Q: What does rev-vdW-DF2//r2SCAN+rVV10 give for HfCl4 adsorbed on a full inhibitor layer of acetic acid (bound by AcOH + NH2* → C2H3O2* + NH3; 4.3 per nm²), less one molecule per cell, on a-Si3N4 with 4.3 NH2/nm² and 4.3 NH/nm² (1.16 nm² supercell) (remark: not checked against measurements; one patch of a glass that a learned potential made; the slab has a lower form)?
A: The molecular ΔE_ads (negative for binding) is -1.77 eV.

Task: estimate the HSE06 result for wurtzite AlN with Sc on 41.7% of the cation sites, with the dopants filling adjacent basal planes in turn (stress-free, Al28Sc20N48 cell).
Answer: κ_⊥ (static, perpendicular to c, fixed strain) 9.81 and ε_33^S (static) 11.24

Q: What does HSE06 on r2SCAN+rVV10 geometries give for a bilayer of α-In2Se3-type In2S3 (fourfold side down) on α-In2Se3-type In2S3 (fourfold side up) in AcBbA CbBaC stacking (stacking sequence read from the bottom up, capital letters denote anions) (remark: not checked against measurements; a layer's own planes slip at some shifts, so it may keep its form only by symmetry)?
A: The theoretical electronic band gap is 1.8 eV.

Q: What does rev-vdW-DF2 with HSE06 band edges give for interstitial Mo in α-AlF3 (R-3c) (with the pure elements as reservoirs) (remark: a lower state may be missing; an unsure finite-size correction; not checked against measurements)?
A: The energy of defect formation with the Fermi level at the gap centre is 6.20 eV and the thermodynamically stable charge state at E_F = E_VBM + E_g/2 is 2 e.

Task: estimate the r2SCAN-D4//ωB97X-D3(BJ) result for the gas-phase dissociative ionization e⁻ + SnCl2(OEt) → SnCl(OEt)⁺ + Cl + 2 e⁻ (remark: not checked against measurements).
Answer: 0 K thermochemical limit for the reaction 11.03 eV

Q: What does scalar-relativistic r2SCAN give for the H–In pair (neutral atoms, isolated) (b = 0 trajectory on the lowest electronic state found, as a function of relative translational energy) (remark: not checked against measurements)?
A: The apsis of the collision at 1 eV is 1.237 angstrom, the apsis of the collision at 3 eV is 1.149 angstrom, the apsis of the collision at 10 eV is 0.971 angstrom, the apsis of the collision at 30 eV is 0.753 angstrom, the apsis of the collision at 100 eV is 0.521 angstrom and the apsis of the collision at 300 eV is 0.3525 angstrom.

Task: estimate the r²SCAN result for an O atom (neighbours Ga at 2.00 Å (which has 5 O), Zn at 2.15 Å (5 O), In at 2.16 Å (4 O), In at 2.44 Å (6 O); 3.36 Å from the defect) at an O vacancy (charge +1; the missing O was bonded to 3 In and 1 Zn; nearest metals In at 2.0 Å, Zn at 2.1 Å, In at 2.2 Å, In at 2.6 Å and Zn at 3.6 Å) in amorphous 2:1:2 indium-gallium-zinc oxide (remark: not checked against measurements; a learned potential made the glass; this form is never the stable one in HSE06).
Answer: one-third of the trace of the ¹⁷O hyperfine tensor -30.8 MHz, ¹⁷O HFC tensor principal value of least magnitude -22.1 MHz, ¹⁷O hyperfine principal value (intermediate in magnitude) -22.3 MHz and ¹⁷O HFC tensor principal value of greatest magnitude -47.9 MHz

Q: What does transition-state theory on optB88-vdW//r2SCAN+rVV10 give for MoF6 adsorbed on a full inhibitor layer of butanethiol (bound by BuSH → C4H9* + S* + ½ H2; 2.7 per nm²), less one molecule per cell, on clean W(110) (lateral cell area 1.48 nm², under 10 Pa of gas) (remark: not checked against measurements; with estimated vibrations)?
A: The log10 of the equilibrium fractional coverage by the intact molecule at 400 °C, ignoring reactions is 0.0.

Task: estimate the r²SCAN result for the C11b MoSi2(110) / C11b WSi2(110) junction (layers bottom-up, max. strain 0.2%, close-packed directions parallel) (remark: an idealized interface).
Answer: interlayer spacing (between the lower MoSi2 and the upper WSi2) 2.27 Å, shortest Si-Si distance (between the lower MoSi2 and the upper WSi2) 2.63 Å, minimum Si–W separation between the underlying MoSi2 and the overlying WSi2 2.61 angstrom, minimum Mo–Si separation between the underlying MoSi2 and the overlying WSi2 2.60 angstrom and minimum Mo–W separation between the underlying MoSi2 and the overlying WSi2 3.21 angstrom

Q: What does a collision-limit estimate on CCSD(T)//PBE0-D3(BJ) give for the gas-phase reaction HfCl4(NMe3) → HfCl4 + NMe3 (remark: not checked against measurements)?
A: The log10 of the upper-bound first-order rate constant (s⁻¹) in the high-pressure limit at 200 °C is 7.0, the log10 of the upper-bound first-order rate constant (s⁻¹) in the high-pressure limit at 300 °C is 9.0 and the log10 of the upper-bound first-order rate constant (s⁻¹) in the high-pressure limit at 400 °C is 10.4.

Q: What does TASK give for indium on the hafnium site near the interface of a-HfO2 on a-InGaZn4O7 (distance to interface 1 = 1.1 Å, in a-HfO2, O coordination number 7) (remark: one site in one model; shallow levels aren't counted)?
A: The stable charge state q for any E_F in the a-InGaZn4O7 gap is -1 e.

Task: estimate the r²SCAN result for N on O's site in amorphous InGaZnO4 (cooled at 270 K/ps) (at an O site originally bonded to Ga at 1.88 Å, In at 2.08 Å, Zn at 2.28 Å, In at 2.36 Å, Fermi level at the conduction band minimum, against ½N2 and ½O2) (remark: a learned potential made the glass; not checked against measurements, and a related check on crystals missed; one site in one model; includes a lasting rearrangement of the glass).
Answer: energy required to form the defect in charge state +1 5.76 eV

Q: What does r²SCAN give for SnO2 (P42/mnm) at a substitutional Ta doping level of 8.6×10²⁰/cm³ (3.12% of Sn positions) (neutral dopants on a regular lattice, r2SCAN cell of the dopant-free crystal, SOC off) (remark: not checked against measurements)?
A: The mean energy of the lowest Ta d level in the conduction band (above the valence band edge) is 3.33 eV, the bottom of the lowest Ta d level in the conduction band (above the valence band edge) is 3.24 eV, the top of the lowest Ta d level in the conduction band (above the valence band edge) is 3.38 eV, the filling of the lowest Ta d level in the conduction band is 0.0 % and the share on Ta of the lowest Ta d level in the conduction band is 60 %.

Task: estimate the RPBE//rev-vdW-DF2 result for the decomposition of adsorbed SiHCl to adsorbed SiH and adsorbed Cl on silicon-terminated TiSi(210) (indexed with b < c < a) (remark: not checked against measurements).
Answer: reaction energy with each species adsorbed separately 0.02 eV

Q: What does rev-vdW-DF2 give for the bond scission of adsorbed HCN that gives CN* and H* on nickel (111)?
A: The transition-state C–H bond length for the bond being broken is 1.66 angstrom, the magnitude of the TS imaginary frequency with the slab atoms held fixed is 838 cm-1, the net atomic Bader charges summed over the adsorbate in the transition state is -0.75 e and the zero-point vibrational energy correction to the forward reaction barrier is -0.16 eV.

Task: estimate the HSE06 (relaxed in HSE06) result for interstitial O in a non-crystalline In-Ga-Zn mixed oxide (In:Ga:Zn = 5:1:6 by moles of metal) (at a site where it rests at charge 0 as a peroxide ion, with O bonded to Zn at 2.05 Å, Zn at 2.16 Å, In at 2.22 Å, and O bonded to Zn at 1.94 Å, Zn at 2.24 Å, In at 2.32 Å, Zn at 2.46 Å) (remark: a learned potential made the glass; not checked against measurements, and a related check on crystals missed; the RPA puts such levels lower in energy; one site in one model).
Answer: E_CBM - E(2-/0) 0.73 eV